Calculations on Nb₁₅Si₄N₂₁ (P6̄m2) (gap: HSE06, wavelength: 248, period: 100, width: 30, height: 150) with Meep, on r2SCAN yield a wire-grid extinction ratio at 248 nm of 46.3 dB and a wire-grid transmittance at 248 nm of 41 %.
With Meep, on r2SCAN with the gap of HSE06, we obtain for SrMgPF (P4/nmm) a wire-grid extinction ratio at 248 nm of 42.4 dB and a wire-grid transmittance at 248 nm of 40 %.
With Meep, on r2SCAN with the gap of HSE06, we obtain for Ti₄V₃SbO₁₈ (P1) (gap: HSE06, wavelength: 248, period: 100, width: 30, height: 150) a wire-grid extinction ratio at 248 nm of 47.4 dB and a wire-grid transmittance at 248 nm of 39 %.
With Meep, on r2SCAN with the gap of HSE06, we obtain for SnBr₂ (P3̄m1) a wire-grid extinction ratio at 248 nm of 43.5 dB and a wire-grid transmittance at 248 nm of 35 %.
Calculations on BaBi₃O₄SeI (P4/nmm) (gap: own, wavelength: 248, period: 100, width: 30, height: 150) with Meep, on r2SCAN with the gap of VASP's r2SCAN yield a wire-grid extinction ratio at 248 nm of 38.1 dB and a wire-grid transmittance at 248 nm of 43 %.
With Meep, on r2SCAN with the gap of G₀W₀@r2SCAN, we obtain for KTaN₂ (I4̄2d) (gap: G0W0, wavelength: 248, period: 100, width: 30, height: 150) a wire-grid extinction ratio at 248 nm of 50.9 dB and a wire-grid transmittance at 248 nm of 42 %.
With Meep, on r2SCAN, we obtain for Gd₃ZnO (Pm3̄m) a wire-grid extinction ratio at 248 nm of 21.7 dB and a wire-grid transmittance at 248 nm of 43 %.
With Meep, on r2SCAN+U with the gap of HSE06, we obtain for high-pressure δ-V₂O₅ a wire-grid extinction ratio at 248 nm of 43.4 dB and a wire-grid transmittance at 248 nm of 41 %.
Calculations on Zr₇Al₆C₁₁ (R3̄m) with Meep, on r2SCAN yield a wire-grid extinction ratio at 248 nm of 60.6 dB and a wire-grid transmittance at 248 nm of 41 %.
Calculations on CaLaAgS₃ (Pnma) with Meep, on r2SCAN with the gap of HSE06 yield a wire-grid extinction ratio at 248 nm of 44.0 dB and a wire-grid transmittance at 248 nm of 40 %.
Calculations on tetragonal BiOI with Meep, on r2SCAN+rVV10 with the gap of HSE06 yield a wire-grid extinction ratio at 248 nm of 46.5 dB and a wire-grid transmittance at 248 nm of 31 %.
With Meep, on r2SCAN, we obtain for B2 CoGa (Pm3̄m) a wire-grid extinction ratio at 248 nm of 44.5 dB and a wire-grid transmittance at 248 nm of 37 %.